In$_{3}$AlP$_{4}$ in Pmm2, no. 25, point defect v$_{P}^{0}$ (next to 4 In), 32 atoms per supercell, pure elements as reference; PET-OMat-S+D3(BJ) (machine-learned potential); E$_{f}$ 2.0 eV
HfTi$_{2}$GeO$_{8}$ in Pmmm, no. 47, point defect v$_{Ti}^{0}$ (site 2 of 2), 36 atoms per supercell; PBEsol+U (remark: doubtful: the moment doesn't fit the electron count, so bands are partly filled on this k-mesh); M$_{tot}$ per cell 3.78 Bohr magnetons; maximum spin magnetic moment on a single atom 0.332 Bohr magnetons
MgI2, Zn substituting for Mg in a sheet, 1 in 12; AM05; electron affinity (EA) 3.4 eV
In$_{2}$TeSe in P4/mmm, no. 123; PET-MAD-S 1.6 (machine-learned potential); average volume per atom 28 A^3/atom
NbTaTi$_{2}$O$_{8}$ in C2/m, no. 12; PBE; maximum spin magnetic moment on a single atom 0.489 Bohr magnetons
TiMoNH in R3m, no. 160, (11-20) surface plane, film thickness 4.4 Å; LDA; calculated energy band gap 0.0 eV
YMnSi in P4/nmm, no. 129, (100) surface plane, film thickness 9.7 Å; PBE (remark: doubtful: it includes the strain energy of another functional's geometry); surface energy γ 1.8 J/m2
orthorhombic FeTe$_{2}$, (010) surface plane, film thickness 12.5 Å; RPBE (remark: doubtful); work function φ 4.6 eV
LaSbTe in P4/nmm, no. 129, (100) surface plane, film thickness 8.7 Å; PBEsol; ionization energy 4.4 eV
Cu$_{2}$InScO$_{4}$ in P-3m1, no. 164; PBEsol; lattice parameter a 3.255 Å; lattice constant c 11.44 Å; calculated density 5.547 g/cm³; average nearest-neighbor distance ⟨d$_{NN}$⟩ 1.900 Å; average distance between Sc and its 6 nearest neighbours 2.125 Å
YSc$_{3}$In$_{2}$P$_{3}$N$_{3}$ in C2/m, no. 12; LAK (remark: doubtful: it includes the strain energy of another functional's geometry); ΔH$_{mix}$ relative to YSc$_{3}$In$_{2}$N$_{6}$ (C2/m) and YSc$_{3}$In$_{2}$P$_{6}$ (C2/m) 206.9 meV/atom
3C-SiC in F-43m, (110) surface, 9.2 Å film, hydrogen-capped; r2SCAN; ionization energy 5.3 eV